DFT results

[HSE06 hybrid DFT] monoclinic ZrO2, pair made of a substitutional Ge impurity at the Zr site and a substitutional Mg impurity at the Zr site (GeZr–MgZr), charge -1, spin 1/2, about C1 symmetry, nucleus: Zr with 7 O at 2.09 to 2.21 Å, 3.12 Å from the atom with the most spin (remark: this charge is never the stable one; the isotropic part lacks core polarization): axial ⁹¹Zr hyperfine coupling b (A∥ = a + 2b) = 0.23 MHz